Simulation summary

According to r2SCAN+SOC, the TiTaPtAl$_3$(010) surface in Amm2 (film 11.6 angstroms in thickness) has a specific surface energy of 2.02 J/m².
According to EAM (force field), the CoPdNi$_2$(110) surface in P4/mmm (film 5.4 angstroms in thickness) has a specific surface energy of 1.76 J/m².
According to HSE12s, the (10-10) surface of Ti6In2N in P-3m1 (5.1 Å film) (remark: doubtful: it includes the strain energy of another functional's geometry) has a specific surface energy of 1.74 J/m².
According to WC, the KBaSb(11$\bar{2}$0) surface in P6$_3$/mmc (film 8.9 angstroms in thickness) (remark: doubtful: it includes the strain energy of another functional's geometry) has a specific surface energy of 0.44 J/m².